Formula	Space group	Functional	Bulk modulus B [GPa]
LaYMn4Si4	P4/mmm	r²SCAN	89